First-principles data

When a film of rubidium oxide (111) on Na2HgO2(001), coincidence cell 3 is calculated with r2SCAN+rVV10 with HSE06 band edges, the valence band offset ΔEv (positive if lower in the substrate) is 1.91 eV and the conduction band offset ΔEc (positive if lower in the substrate) is 1.86 eV. We ran r2SCAN+rVV10 with HSE06 band edges on a film of Ba3In2O6(001) on cubic cadmium sulfide (100) and found that its valence band offset ΔEv (positive if lower in the substrate) is -0.207 eV and its conduction band offset ΔEc (positive if lower in the substrate) is -0.202 eV.